Calculated properties

Calculations on hexagonal CuI(11$\bar{2}$0)/t-ZrO$_2$(001) with r2SCAN+rVV10 with HSE06 band edges yield a valence offset (film less substrate) of 3.51 eV and a conduction offset (film less substrate) of 0.41 eV.
Calculations on InP(100)/CdSnP$_2$(100), fit 2 with r2SCAN+rVV10 (remark: not checked against measurements) yield a valence offset (film less substrate) of -0.07 eV and a conduction offset (film less substrate) of 0.15 eV.
Calculations on R-3m RbSmSe2(10-14) on P63/mmc MoTe2(0001) with r2SCAN+rVV10 with HSE06 band edges (remark: 4f levels left out) yield a valence offset (film less substrate) of -0.02 eV and a conduction offset (film less substrate) of 1.29 eV.
With r2SCAN+rVV10 with HSE06 band edges, we obtain for CoAl$_2$O$_4$(100)/cubic GeTe(100) a valence offset (film less substrate) of -2.83 eV and a conduction offset (film less substrate) of 1.98 eV.
With r2SCAN+rVV10 with HSE06 band edges, we obtain for Te(10$\bar{1}$0)/tetragonal PbTiO$_3$(210) a valence offset (film less substrate) of 1.46 eV and a conduction offset (film less substrate) of -0.99 eV.
With r2SCAN+rVV10 with HSE06 band edges, we obtain for SrSe(100)/BaAl$_2$O$_4$(0001) a valence offset (film less substrate) of 2.37 eV and a conduction offset (film less substrate) of -0.32 eV.
With r2SCAN+rVV10 with HSE06 band edges, we obtain for NaMgF$_3$(010)/SrTiO$_3$(100) a valence offset (film less substrate) of -4.21 eV and a conduction offset (film less substrate) of 2.06 eV.
With r2SCAN+rVV10 with HSE06 band edges, we obtain for tetragonal PbTiO$_3$(100)/As$_2$S$_3$(010) a valence offset (film less substrate) of 0.57 eV and a conduction offset (film less substrate) of 0.72 eV.
With r2SCAN+rVV10 with HSE06 band edges, we obtain for SrMg$_2$As$_2$(10$\bar{1}$1)/GeS(100) a valence offset (film less substrate) of 0.47 eV and a conduction offset (film less substrate) of 0.64 eV.
Calculations on RuSb$_2$(010)/BaAu$_2$P$_4$(011) with r2SCAN+rVV10 with HSE06 band edges yield a valence offset (film less substrate) of -0.12 eV and a conduction offset (film less substrate) of -0.37 eV.
With r2SCAN+rVV10, we obtain for CuInS$_2$(103)/AgGaS$_2$(103), fit 2 (remark: not checked against measurements) a valence offset (film less substrate) of 0.69 eV and a conduction offset (film less substrate) of -0.54 eV.
With r2SCAN+rVV10, we obtain for F-43m CdTe(100) on P-4m2 HgCdTe2(001) [zincblende (100)] (remark: not checked against measurements) a valence offset (film less substrate) of -0.23 eV and a conduction offset (film less substrate) of 0.65 eV.
With r2SCAN+rVV10 with HSE06 band edges, we obtain for zinc-blende BN(110)/MoSe$_2$(0001) a valence offset (film less substrate) of -2.66 eV and a conduction offset (film less substrate) of 1.74 eV.
Calculations on HfS$_3$(001)/LuVO$_4$(110) with r2SCAN+rVV10 with HSE06 band edges yield a valence offset (film less substrate) of 2.13 eV and a conduction offset (film less substrate) of -0.35 eV.
With r2SCAN+rVV10 with HSE06 band edges, we obtain for I-4 InPS4(100) on P-4m2 InGaAs2(001) [zincblende (100)] a valence offset (film less substrate) of -2.17 eV and a conduction offset (film less substrate) of 0.73 eV.
Calculations on Sr$_2$NI(0001)/LaNbO$_4$(22$\bar{1}$) with r2SCAN+rVV10 with HSE06 band edges yield a valence offset (film less substrate) of 1.24 eV and a conduction offset (film less substrate) of -1.22 eV.